First-principles data

Q: What does HSE06 give for a defect pair of an oxygen-site vacancy and a nitrogen dopant on an oxygen site in monoclinic HfZrO₄ (HZO) (space group Pc, monoclinic) (polar orthorhombic phase, Hf and Zr in alternate (001) planes, charge 0, spin 1/2, on the O site with 1 Hf and 2 Zr at a mean 2.11 Å and the O site with 2 Hf and 2 Zr at a mean 2.19 Å, about C1 symmetry, nucleus: Zr with 6 O at 2.10 to 2.22 Å, with the most spin)?
A: The quadrupolar coupling constant of ⁹¹Zr is -53.0 MHz, the EFG asymmetry parameter η is 0.48, the net spin within the atom's Voronoi cell is 0.311 electrons, the PAW-sphere s spin population of the atom is 0.033 electrons, the atomic p spin population ρ_p (PAW sphere) is 0.009 electrons and the N_d↑ − N_d↓ in the atom's PAW sphere is 0.098 electrons.

Q: What does PBEsol on HSE06 geometries give for a silicon dopant on a zirconium site in m-zirconia (charge +1, spin 1/2, about C1 symmetry, nucleus: Zr with 7 O at 2.03 to 2.29 Å, 2.12 Å from the atom with the most spin)?
A: The quadrupolar coupling constant of ⁹¹Zr is -20.4 MHz and the net spin within the atom's Voronoi cell is -0.007 electrons.

Task: estimate the HSE06 result for a vacancy of O in ZrSiO4 (space group I41/amd) (charge -1, spin 1/2, about Cs symmetry, nucleus: Zr with 7 O at 2.21 to 2.37 Å, with the most spin) (remark: not checked against measurements).
Answer: quadrupolar coupling constant of ⁹¹Zr 41.7 MHz and EFG asymmetry parameter η 0.71